Relaxed structures from a DFT study of interstitial O near the interface of SiO2 on the polar faces of 4H-SiC

They can include metastable forms and reference structures, such as a clean host or a free molecule. Learned potentials proposed many of the starting structures, and made any amorphous part.

A periodic cell (C91H8O64Si120, charge +2), relaxed in r2SCAN:
283
Lattice="11.0972 0 0 -0.4268 11.089 0 -0.8096 0.6209 25.9901" pbc="T T T"
O 4.717 10.427 0.205
C 4.048 4.666 0.486
C 5.626 9.471 0.537
C 3.181 7.64 0.625
C 10.807 0.106 0.739
C 7.928 1.012 0.719
C 4.874 1.762 0.658
C 0.967 5.296 0.707
C 6.193 6.78 0.688
C 8.351 8.969 0.668
C 2.21 10.587 0.741
C 1.86 2.398 0.751
C 9.998 3.032 0.779
C 7.038 3.858 0.764
C 9.199 6.039 0.798
C 0.207 8.272 0.79
Si 3.58 2.974 1.232
Si 2.741 5.865 1.159
Si 4.256 0.151 1.326
Si 6.566 2.167 1.349
Si 5.74 5.083 1.286
Si 7.878 7.283 1.341
Si 4.903 7.943 1.35
Si 1.899 8.832 1.34
Si 7.17 10.267 1.274
Si 1.386 0.685 1.363
Si 0.581 3.582 1.377
Si 8.734 4.3 1.378
Si -0.221 6.578 1.425
Si 10.017 9.482 1.363
Si 9.61 1.358 1.49
C 2.743 5.838 3.119
C 1.45 0.67 3.248
C 6.588 2.142 3.229
C 3.601 2.907 3.162
C 5.724 5.092 3.19
C 7.88 7.302 3.224
C 4.883 8.049 3.214
C 1.902 8.803 3.224
C 10.005 9.511 3.248
C 7.042 10.289 3.175
C 4.037 11.021 3.173
C 9.592 1.377 3.324
C 0.607 3.606 3.257
C 8.73 4.346 3.253
C -0.222 6.563 3.279
Si 6.171 0.418 3.829
Si 3.167 1.183 3.84
Si 5.297 3.377 3.842
Si 2.323 4.127 3.825
Si 7.433 5.581 3.849
Si 4.441 6.319 3.827
Si 1.493 7.07 3.847
Si 6.597 8.551 3.829
Si 3.604 9.295 3.837
Si 0.198 1.897 3.92
Si 8.29 2.626 3.887
Si 10.435 4.84 3.888
Si 9.583 7.796 3.882
Si 0.616 10.026 3.875
Si 8.733 10.742 3.897
C 6.166 0.404 5.728
C 3.184 1.162 5.742
C 5.308 3.371 5.74
C 2.336 4.12 5.735
C 7.439 5.587 5.741
C 4.45 6.332 5.727
C 1.492 7.068 5.742
C 6.591 8.555 5.726
C 3.61 9.299 5.736
C 0.196 1.893 5.792
C 8.293 2.623 5.766
C 10.438 4.844 5.767
C 9.584 7.801 5.764
C 0.621 10.025 5.768
C 8.724 10.747 5.774
Si 1.48 0.661 6.4
Si 9.577 1.388 6.389
Si 6.583 2.125 6.372
Si 3.61 2.884 6.384
Si 0.634 3.623 6.386
Si 8.725 4.353 6.373
Si 5.729 5.099 6.362
Si 2.759 5.836 6.386
Si -0.217 6.572 6.372
Si 7.866 7.317 6.361
Si 4.885 8.058 6.364
Si 1.91 8.792 6.383
Si 10.012 9.523 6.399
Si 7.015 10.267 6.389
Si 4.038 11.016 6.38
C 8.728 4.354 8.25
C 5.723 5.108 8.244
C -0.214 6.58 8.248
C 7.86 7.329 8.236
C 1.478 0.669 8.289
C 9.574 1.388 8.261
C 6.578 2.12 8.255
C 3.61 2.881 8.283
C 0.641 3.627 8.264
C 2.756 5.84 8.282
C 4.884 8.062 8.26
C 1.907 8.796 8.274
C 10.01 9.534 8.281
C 7.011 10.277 8.281
C 4.033 11.018 8.278
Si 6.991 3.85 8.843
Si 9.163 6.111 8.834
Si 7.873 0.912 8.923
Si 4.882 1.646 8.944
Si 1.909 2.397 8.933
Si 10.038 3.102 8.862
Si 4.032 4.603 8.925
Si 1.053 5.343 8.922
Si 6.164 6.827 8.894
Si 3.19 7.562 8.922
Si 0.2 8.297 8.907
Si 8.297 9.042 8.909
Si 5.309 9.779 8.924
Si 2.334 10.518 8.919
Si -0.662 11.262 8.915
C 10.05 3.094 10.723
C 6.98 3.847 10.692
C 9.159 6.122 10.681
C 7.876 0.923 10.83
C 1.905 2.411 10.836
C 4.035 4.609 10.829
C 1.049 5.344 10.828
C 6.163 6.831 10.788
C 3.191 7.569 10.826
C 0.192 8.296 10.796
C 8.293 9.046 10.801
C 5.307 9.784 10.827
C 2.325 10.525 10.805
C -0.67 11.276 10.805
C 4.877 1.65 10.871
Si 8.722 4.362 11.118
Si 1.468 0.679 11.426
Si 5.765 5.097 11.405
Si -0.264 6.565 11.418
Si 7.875 7.304 11.407
Si 1.891 8.803 11.437
Si 10.008 9.546 11.414
Si 9.581 1.428 11.475
Si 6.6 2.166 11.469
Si 3.597 2.905 11.519
Si 0.599 3.626 11.478
Si 2.759 5.848 11.473
Si 4.896 8.065 11.482
Si 7.014 10.283 11.457
Si 4.017 11.001 11.495
C 8.743 4.332 12.841
C 1.478 0.677 13.276
C 5.818 5.079 13.279
C -0.287 6.535 13.315
C 7.901 7.269 13.298
C 1.877 8.797 13.307
C 10.016 9.558 13.278
C 7.02 10.279 13.339
C 9.585 1.452 13.443
C 6.619 2.176 13.396
C 0.566 3.627 13.421
C 2.784 5.861 13.372
C 4.92 8.056 13.417
C 4.019 10.979 13.41
C 3.583 2.922 13.475
Si 7.634 5.44 13.824
Si 8.351 2.881 13.91
Si 10.192 4.796 13.879
Si 4.554 6.302 13.947
Si 1.418 7.076 13.923
Si 9.592 7.819 13.876
Si 0.615 10.049 13.912
Si 6.165 0.428 13.99
Si 3.162 1.149 13.986
Si 0.227 1.876 14.017
Si 5.346 3.416 13.989
Si 6.659 8.53 13.99
Si 8.726 10.78 13.955
Si 2.244 4.201 14.069
Si 3.553 9.218 14.061
C 8.713 4.413 15.169
H 1.255 7.151 15.368
O 9.534 7.954 15.502
O 6.051 0.428 15.598
O 2.959 1.024 15.611
O 5.517 3.634 15.611
O 4.801 6.169 15.567
O 6.988 8.57 15.615
O 0.666 10.221 15.552
O 8.732 10.526 15.58
O 0.441 1.669 15.667
O 1.984 4.492 15.674
O 3.324 8.943 15.669
Si 8.484 9.018 16.165
Si 1.533 0.55 16.254
H 8.69 4.456 16.255
Si 5.188 4.921 16.549
H 10.425 1.805 17.106
Si 2.395 5.141 17.12
O 2.445 6.757 17.104
Si 3.078 8.255 17.144
Si 6.228 0.755 17.164
O 7.461 1.789 17.295
O 3.875 4.571 17.417
O 6.278 5.297 17.67
O 8.756 8.98 17.727
O 4.894 1.472 17.751
O 4.542 8.196 17.81
O 1.224 11.514 17.849
O 10.026 1.549 17.947
O 6.083 10.414 17.884
O 2.082 9.116 18.082
O 1.492 4.582 18.335
Si 8.612 2.171 18.37
O 8.724 3.794 18.495
O 8.955 6.499 18.693
Si 5.581 9.079 18.666
Si 8.394 7.999 18.961
Si 1.477 10.335 18.968
O 6.782 8.075 19.064
Si 4.565 2.228 19.154
O 3.001 2.609 19.28
Si 5.895 5.053 19.273
O 5.498 3.497 19.42
Si 8.715 5.091 19.472
Si 1.887 3.704 19.656
H 4.844 5.948 19.746
O 0.063 10.031 19.675
O 8.164 1.467 19.757
O 4.862 9.566 20.015
O 7.247 5.241 20.143
O 0.54 2.989 20.203
O 2.509 10.679 20.188
O 4.978 1.174 20.297
O 9.053 8.593 20.298
O 9.825 4.881 20.621
Si 4.06 10.782 20.69
Si 10.085 9.709 20.838
O 2.434 4.668 20.872
Si 8.667 1.194 21.26
Si -0.509 3.613 21.282
O 9.238 11.002 21.322
O 9.522 2.497 21.721
O 1.041 6.721 21.739
O -0.241 9.046 22.108
O 7.341 0.995 22.187
Si 1.642 5.269 22.155
O 4.51 10.712 22.251
O 0.405 4.239 22.493
Si 0.179 7.64 22.753
Si 5.64 11.564 23.057
O 9.948 6.788 23.189
O 2.521 5.545 23.492
O 5.272 1.601 23.88
O 8.799 4.458 24.108
O 1.111 7.857 24.077
O 4.053 3.691 24.191
O 6.261 10.67 24.241
O 9.729 2.025 24.296
O 5.091 5.949 24.289
O 3.922 8.133 24.273
O 6.668 8.228 24.269
O 2.304 10.065 24.282
O 8.769 10.321 24.311
O -0.008 11.283 24.29
O 2.641 1.555 24.364
Si 9.578 5.87 24.45
Si 3.664 5.174 24.569
Si 4.075 2.205 24.747
Si 2.421 8.532 24.742
Si 5.323 7.468 24.796
Si 7.362 9.642 24.784
Si 9.624 11.621 24.848
Si 1.485 11.304 24.866
Si 8.78 3.113 25.035
O 7.446 2.102 25.345
O -0.114 5.639 25.286
O 8.554 6.77 25.35
H 0.976 3.031 25.644
H 5.148 9.703 25.575
H 6.247 4.472 25.659
H -0.627 8.849 25.685

A periodic cell (C91H8O64Si120), relaxed in r2SCAN:
283
Lattice="11.0972 0 0 -0.4268 11.089 0 -0.8096 0.6209 25.9901" pbc="T T T"
C 2.725 7.456 0.346
C 4.036 4.63 0.496
C 4.922 1.626 0.637
C 7.969 1.071 0.749
C 0.88 5.234 0.712
C 6.189 6.871 0.721
C 8.25 9.049 0.708
C 2.316 10.514 0.727
C 10.84 0.114 0.764
C 1.877 2.363 0.754
C 9.988 3.043 0.775
C 7.006 3.896 0.776
C 9.163 6.051 0.803
C 0.057 8.294 0.814
C 5.402 9.89 0.815
Si 2.636 5.758 1.107
Si 3.62 2.886 1.23
Si 6.582 2.179 1.35
Si 5.715 5.14 1.3
O 3.647 8.024 1.293
Si 1.785 8.782 1.29
Si 7.085 10.386 1.299
Si 1.464 0.636 1.367
Si 0.569 3.539 1.377
Si 8.717 4.312 1.385
Si -0.258 6.57 1.431
Si 7.889 7.325 1.362
Si 9.936 9.517 1.394
Si 4.036 11.023 1.352
Si 9.636 1.376 1.5
Si 5.214 8.21 1.511
C 2.76 5.861 3.084
C 6.596 2.155 3.238
C 3.626 2.899 3.157
C 5.737 5.118 3.196
C 7.906 7.328 3.249
C 1.901 8.793 3.203
C 7.07 10.334 3.222
C 4.044 11.034 3.233
C 1.479 0.663 3.251
C 9.617 1.401 3.335
C 0.626 3.609 3.255
C 8.738 4.359 3.259
C -0.217 6.565 3.284
C 5.008 8.11 3.339
C 10.002 9.533 3.274
Si 5.314 3.392 3.842
Si 2.351 4.137 3.806
Si 4.473 6.361 3.815
Si 1.504 7.072 3.833
Si 6.181 0.432 3.868
Si 3.193 1.176 3.851
Si 0.227 1.898 3.92
Si 8.304 2.638 3.892
Si 10.45 4.842 3.889
Si 7.45 5.602 3.859
Si 9.606 7.807 3.898
Si 6.676 8.6 3.927
Si 3.625 9.303 3.855
Si 0.631 10.02 3.876
Si 8.75 10.772 3.923
C 5.323 3.387 5.744
C 2.355 4.134 5.724
C 4.464 6.35 5.726
C 1.506 7.075 5.739
C 6.181 0.42 5.762
C 3.196 1.177 5.756
C 0.216 1.902 5.795
C 8.306 2.637 5.774
C 10.452 4.852 5.769
C 7.453 5.605 5.752
C 9.604 7.811 5.78
C 6.635 8.581 5.797
C 3.617 9.308 5.757
C 0.636 10.033 5.773
C 8.743 10.768 5.798
Si 1.494 0.672 6.404
Si 9.594 1.407 6.396
Si 6.595 2.144 6.382
Si 3.622 2.899 6.383
Si 0.653 3.635 6.38
Si 8.738 4.367 6.378
Si 5.739 5.118 6.363
Si 2.775 5.851 6.38
Si -0.2 6.58 6.374
Si 7.892 7.33 6.391
Si 4.902 8.075 6.374
Si 1.92 8.799 6.388
Si 10.028 9.538 6.408
Si 7.037 10.296 6.425
Si 4.046 11.029 6.391
C 5.736 5.119 8.248
C 1.489 0.676 8.294
C 9.588 1.402 8.268
C 6.591 2.135 8.266
C 3.622 2.892 8.285
C 0.655 3.635 8.26
C 8.741 4.364 8.256
C 2.77 5.848 8.281
C -0.2 6.586 8.252
C 7.879 7.335 8.26
C 4.898 8.071 8.271
C 1.917 8.801 8.281
C 10.023 9.542 8.291
C 7.028 10.294 8.308
C 4.044 11.027 8.29
Si 7.002 3.866 8.846
Si 9.177 6.117 8.842
Si 7.885 0.93 8.93
Si 4.891 1.659 8.943
Si 1.92 2.407 8.928
Si 10.05 3.115 8.859
Si 4.043 4.615 8.921
Si 1.065 5.352 8.916
Si 6.174 6.838 8.898
Si 3.199 7.572 8.921
Si 0.209 8.306 8.909
Si 8.309 9.053 8.917
Si 5.318 9.791 8.93
Si 2.34 10.527 8.919
Si -0.654 11.274 8.916
C 10.058 3.103 10.721
C 6.991 3.856 10.698
C 9.171 6.123 10.689
C 7.885 0.932 10.838
C 1.914 2.415 10.835
C 4.045 4.615 10.831
C 1.059 5.348 10.827
C 6.172 6.835 10.796
C 3.199 7.573 10.828
C 0.2 8.3 10.799
C 8.303 9.051 10.81
C 5.315 9.79 10.834
C 2.332 10.529 10.808
C -0.662 11.281 10.808
C 4.886 1.656 10.873
Si 8.738 4.36 11.118
Si 1.478 0.681 11.418
Si 5.777 5.099 11.403
Si -0.25 6.566 11.41
Si 7.888 7.304 11.401
Si 1.902 8.805 11.427
Si 10.02 9.549 11.408
Si 9.594 1.433 11.465
Si 6.611 2.171 11.463
Si 3.607 2.907 11.507
Si 0.611 3.628 11.465
Si 2.771 5.849 11.464
Si 4.906 8.065 11.473
Si 7.026 10.286 11.45
Si 4.026 11.003 11.485
C 8.741 4.342 12.842
C 1.479 0.683 13.275
C 5.817 5.085 13.286
C -0.282 6.538 13.312
C 7.903 7.275 13.297
C 1.879 8.801 13.3
C 10.019 9.564 13.278
C 7.023 10.284 13.337
C 9.587 1.458 13.443
C 6.621 2.18 13.399
C 0.568 3.63 13.418
C 2.785 5.863 13.372
C 4.919 8.059 13.417
C 4.02 10.984 13.406
C 3.585 2.925 13.47
Si 7.639 5.443 13.816
Si 8.358 2.883 13.9
Si 10.198 4.797 13.867
Si 4.555 6.303 13.938
Si 1.423 7.078 13.908
Si 9.599 7.82 13.861
Si 0.62 10.05 13.896
Si 8.731 10.783 13.942
Si 6.168 0.428 13.972
Si 3.166 1.152 13.97
Si 0.228 1.88 14.003
Si 5.348 3.416 13.976
Si 6.661 8.531 13.971
Si 3.555 9.22 14.04
Si 2.248 4.198 14.052
C 8.723 4.413 15.167
H 1.258 7.156 15.354
O 9.536 7.954 15.493
O 0.672 10.22 15.544
O 6.043 0.415 15.587
O 2.961 1.034 15.603
O 5.501 3.625 15.611
O 4.784 6.166 15.571
O 6.981 8.568 15.605
O 8.731 10.526 15.575
O 0.431 1.668 15.666
O 1.987 4.476 15.669
O 3.312 8.941 15.656
Si 8.478 9.014 16.136
Si 1.534 0.554 16.229
H 8.704 4.454 16.253
Si 5.173 4.913 16.537
Si 6.207 0.737 17.146
H 10.391 1.738 17.105
Si 2.382 5.126 17.11
O 2.415 6.742 17.104
Si 3.047 8.24 17.111
O 7.435 1.774 17.296
O 3.865 4.569 17.425
O 4.873 1.449 17.743
O 6.261 5.273 17.671
O 8.727 8.956 17.703
O 1.65 0.426 17.83
O 4.505 8.173 17.788
O 6.058 10.397 17.875
O 9.995 1.515 17.959
O 2.053 9.1 18.058
O 1.481 4.568 18.333
Si 8.583 2.148 18.371
O 8.706 3.769 18.499
Si 5.546 9.055 18.635
O 8.926 6.469 18.691
Si 8.345 7.968 18.918
Si 1.447 10.322 18.932
O 6.735 8.033 19.02
Si 4.535 2.201 19.143
O 2.97 2.576 19.261
Si 5.865 5.025 19.265
O 5.465 3.47 19.423
Si 8.685 5.063 19.476
Si 1.862 3.674 19.648
O 0.011 10.025 19.602
H 4.817 5.921 19.744
O 8.113 1.461 19.761
O 4.824 9.537 19.985
O 7.215 5.212 20.142
O 0.503 2.971 20.186
O 2.467 10.643 20.174
O 4.935 1.143 20.289
O 8.974 8.593 20.25
O 9.788 4.85 20.631
Si 4.023 10.747 20.672
Si 10.029 9.699 20.758
O 2.43 4.6 20.882
Si 8.624 1.168 21.259
Si -0.539 3.58 21.285
O 9.208 10.989 21.277
O 0.961 6.614 21.642
O 9.487 2.466 21.719
O -0.299 8.992 21.988
O 7.311 0.932 22.192
Si 1.622 5.216 22.152
O 4.487 10.657 22.225
O 0.392 4.178 22.494
Si 0.101 7.579 22.619
O 9.89 6.757 23.146
Si 5.589 11.527 23.056
O 2.505 5.529 23.48
O 5.195 1.589 23.807
O 1.101 7.887 23.836
O 8.771 4.453 24.09
O 4.079 3.714 24.214
O 2.329 10.112 24.242
O 9.741 2.037 24.315
O 5.036 6.025 24.332
O 3.903 8.228 24.324
O 6.643 8.272 24.289
O 8.682 10.388 24.332
O 6.139 10.675 24.3
O -0.028 11.248 24.322
O 2.606 1.583 24.363
Si 9.533 5.871 24.445
Si 3.642 5.188 24.598
Si 2.336 8.54 24.605
Si 4.057 2.214 24.741
Si 5.289 7.546 24.844
Si 7.289 9.695 24.842
Si 1.479 11.31 24.876
Si 9.611 11.632 24.888
Si 8.771 3.121 25.042
O 7.423 2.143 25.335
O -0.151 5.665 25.257
O 8.506 6.762 25.342
H 0.989 2.998 25.648
H 6.23 4.501 25.671
H -0.76 8.869 25.708
H 4.559 10.416 25.717

A periodic cell (C91H8O64Si120, charge +2), relaxed in r2SCAN:
283
Lattice="11.0972 0 0 -0.4268 11.089 0 -0.8096 0.6209 25.9901" pbc="T T T"
O 5.25 9.001 0.248
C 4.049 4.619 0.493
C 5.431 10.307 0.533
C 4.924 1.712 0.634
C 3.106 7.538 0.619
C 8.007 1.095 0.73
C 0.944 5.273 0.708
C 6.169 6.725 0.694
C 8.238 9.025 0.696
C 10.859 0.091 0.756
C 1.889 2.361 0.753
C 10.03 3.044 0.773
C 7.057 3.86 0.764
C 9.181 6.061 0.794
C 0.178 8.276 0.791
C 2.348 10.533 0.753
Si 3.608 2.922 1.234
Si 2.715 5.796 1.17
Si 5.743 5.045 1.291
Si 7.834 7.296 1.34
Si 4.819 7.809 1.303
Si 1.895 8.79 1.341
Si 7.162 10.416 1.319
Si 4.421 0.079 1.382
Si 1.468 0.64 1.371
Si 6.604 2.187 1.352
Si 0.607 3.559 1.382
Si 8.748 4.31 1.377
Si -0.232 6.574 1.424
Si 9.978 9.482 1.369
Si 9.69 1.375 1.502
C 2.744 5.82 3.123
C 6.598 2.142 3.235
C 3.615 2.889 3.165
C 5.727 5.083 3.193
C 7.874 7.301 3.221
C 4.88 8.069 3.157
C 1.903 8.789 3.224
C 7.042 10.309 3.198
C 4.041 11.036 3.237
C 1.471 0.652 3.253
C 9.608 1.376 3.329
C 0.622 3.595 3.26
C 8.74 4.343 3.252
C -0.222 6.557 3.278
C 9.998 9.505 3.252
Si 2.337 4.112 3.833
Si 7.437 5.577 3.848
Si 4.446 6.317 3.813
Si 1.494 7.057 3.849
Si 6.597 8.556 3.812
Si 3.603 9.298 3.839
Si 6.175 0.429 3.867
Si 3.178 1.176 3.865
Si 0.218 1.886 3.926
Si 8.302 2.626 3.89
Si 5.306 3.372 3.852
Si 10.445 4.833 3.888
Si 9.58 7.789 3.882
Si 0.619 10.012 3.877
Si 8.743 10.742 3.91
C 5.312 3.368 5.747
C 2.344 4.114 5.74
C 7.443 5.584 5.739
C 4.456 6.336 5.715
C 1.494 7.062 5.742
C 6.588 8.556 5.715
C 3.612 9.294 5.738
C 6.172 0.409 5.753
C 3.184 1.163 5.761
C 0.204 1.887 5.795
C 8.299 2.622 5.769
C 10.444 4.839 5.767
C 9.585 7.796 5.764
C 0.623 10.019 5.77
C 8.729 10.746 5.782
Si 1.483 0.656 6.409
Si 9.582 1.387 6.393
Si 6.588 2.128 6.383
Si 3.614 2.882 6.396
Si 0.639 3.62 6.388
Si 8.729 4.351 6.374
Si 5.732 5.1 6.359
Si 2.764 5.835 6.383
Si -0.215 6.568 6.372
Si 7.864 7.317 6.357
Si 4.887 8.059 6.364
Si 1.912 8.787 6.384
Si 10.015 9.518 6.401
Si 7.017 10.265 6.394
Si 4.039 11.014 6.389
C 5.726 5.108 8.242
C -0.211 6.577 8.247
C 7.861 7.328 8.233
C 1.48 0.665 8.295
C 9.578 1.387 8.264
C 6.582 2.121 8.263
C 3.614 2.88 8.291
C 0.645 3.624 8.266
C 8.731 4.353 8.25
C 2.762 5.838 8.279
C 4.888 8.06 8.259
C 1.91 8.792 8.275
C 10.013 9.53 8.283
C 7.015 10.273 8.284
C 4.036 11.014 8.285
Si 6.993 3.852 8.844
Si 9.164 6.11 8.832
Si 7.876 0.91 8.925
Si 4.885 1.644 8.948
Si 1.912 2.395 8.936
Si 10.039 3.102 8.863
Si 4.036 4.602 8.926
Si 1.056 5.342 8.92
Si 6.166 6.826 8.892
Si 3.193 7.561 8.921
Si 0.203 8.294 8.907
Si 8.299 9.039 8.909
Si 5.311 9.776 8.926
Si 2.335 10.515 8.922
Si -0.661 11.259 8.918
C 10.052 3.093 10.725
C 6.982 3.847 10.694
C 9.161 6.12 10.68
C 7.878 0.921 10.831
C 1.907 2.409 10.837
C 4.038 4.609 10.83
C 1.052 5.343 10.827
C 6.165 6.83 10.788
C 3.193 7.567 10.825
C 0.194 8.294 10.795
C 8.295 9.044 10.801
C 5.309 9.782 10.828
C 2.327 10.522 10.807
C -0.669 11.274 10.806
C 4.879 1.649 10.874
Si 8.724 4.362 11.117
Si 1.47 0.677 11.426
Si 5.767 5.096 11.406
Si -0.262 6.563 11.416
Si 7.877 7.302 11.405
Si 1.893 8.801 11.436
Si 10.01 9.544 11.414
Si 9.583 1.427 11.475
Si 6.603 2.165 11.47
Si 3.599 2.904 11.519
Si 0.602 3.626 11.477
Si 2.761 5.847 11.473
Si 4.898 8.063 11.48
Si 7.017 10.28 11.457
Si 4.019 10.998 11.495
C 8.746 4.331 12.841
C 1.478 0.676 13.276
C 5.819 5.079 13.28
C -0.285 6.533 13.313
C 7.902 7.267 13.297
C 1.877 8.795 13.305
C 10.017 9.556 13.278
C 7.021 10.278 13.338
C 9.586 1.45 13.442
C 6.62 2.175 13.397
C 0.567 3.626 13.42
C 2.785 5.859 13.372
C 4.92 8.054 13.415
C 4.02 10.977 13.409
C 3.585 2.921 13.475
Si 7.635 5.439 13.823
Si 8.353 2.88 13.909
Si 10.194 4.795 13.877
Si 4.553 6.301 13.946
Si 1.419 7.075 13.921
Si 9.593 7.817 13.875
Si 0.615 10.048 13.909
Si 6.166 0.428 13.988
Si 3.163 1.148 13.984
Si 0.227 1.876 14.014
Si 5.347 3.415 13.988
Si 6.659 8.529 13.988
Si 8.727 10.778 13.953
Si 2.245 4.199 14.069
Si 3.553 9.217 14.057
C 8.715 4.412 15.167
H 1.254 7.15 15.366
O 9.533 7.953 15.501
O 0.665 10.22 15.549
O 6.05 0.429 15.596
O 2.958 1.025 15.609
O 5.515 3.634 15.612
O 4.795 6.168 15.567
O 6.986 8.569 15.613
O 8.732 10.525 15.578
O 0.436 1.67 15.665
O 1.981 4.489 15.674
O 3.319 8.942 15.664
Si 1.53 0.551 16.247
Si 8.482 9.018 16.16
H 8.692 4.456 16.253
Si 5.183 4.92 16.548
H 10.418 1.8 17.11
Si 2.388 5.139 17.119
O 2.436 6.755 17.102
Si 3.067 8.253 17.136
Si 6.217 0.761 17.161
O 7.451 1.793 17.298
O 3.869 4.569 17.417
O 4.882 1.485 17.74
O 6.27 5.297 17.671
O 8.746 8.982 17.724
O 1.642 0.43 17.842
O 4.53 8.194 17.803
O 6.066 10.421 17.887
O 10.016 1.553 17.953
O 2.069 9.116 18.072
O 1.485 4.585 18.337
Si 8.603 2.179 18.37
O 8.717 3.802 18.493
O 8.946 6.505 18.695
Si 5.566 9.079 18.659
Si 8.377 8.002 18.955
Si 1.459 10.335 18.953
Si 4.553 2.235 19.145
O 6.766 8.075 19.055
O 2.99 2.615 19.286
Si 5.885 5.056 19.273
O 5.488 3.5 19.423
Si 8.703 5.096 19.473
Si 1.876 3.71 19.662
H 4.833 5.951 19.744
O 0.042 10.03 19.652
O 8.152 1.484 19.762
O 4.84 9.561 20.007
O 7.236 5.244 20.144
O 0.528 2.996 20.211
O 2.486 10.681 20.177
O 4.968 1.17 20.279
O 9.024 8.606 20.294
O 9.811 4.885 20.624
Si 4.038 10.782 20.669
Si 10.067 9.718 20.818
O 2.423 4.674 20.879
Si 8.66 1.202 21.261
Si -0.521 3.621 21.289
O 9.236 11.016 21.314
O 9.509 2.505 21.735
O 1.03 6.731 21.736
O -0.261 9.056 22.086
O 7.336 0.979 22.189
Si 1.632 5.281 22.16
O 4.476 10.719 22.233
O 0.394 4.25 22.498
Si 0.158 7.655 22.737
Si 5.616 11.558 23.031
O 9.937 6.795 23.182
O 2.502 5.567 23.502
O 5.263 1.619 23.851
O 8.835 4.447 24.095
O 1.074 7.917 24.057
O 3.991 3.691 24.151
O 3.864 7.988 24.233
O 6.173 10.652 24.237
O 9.789 2.005 24.314
O 5.117 5.903 24.305
O 6.641 8.226 24.302
O 2.418 10.053 24.348
O 0.014 11.185 24.348
O 2.64 1.524 24.357
Si 9.582 5.875 24.445
O 8.708 10.342 24.352
Si 3.656 5.18 24.565
Si 4.057 2.22 24.717
Si 2.417 8.489 24.744
Si 5.301 7.442 24.801
Si 7.284 9.662 24.814
Si 1.525 11.261 24.887
Si 9.644 11.591 24.872
Si 8.834 3.11 25.027
O 7.484 2.119 25.346
O -0.108 5.653 25.279
O 8.544 6.757 25.343
H 1 3.001 25.647
H 4.787 11.435 25.579
H 6.258 4.476 25.659
H -0.648 8.847 25.686
